formula; space group; functional; modulus of rigidity (G) [GPa]; elastic modulus (E) [GPa]
CuCrO4; Cmcm, No. 63; r²SCAN+rVV10; 43; 112
KLaTi2Bi2O2; P4/nmm, No. 129; r²SCAN+rVV10; 29; 72
Sm4RhSn4; C2/m; r2SCAN meta-GGA; 37; 96
Ge3Si; P3m1, No. 156; r²SCAN+rVV10; 60; 143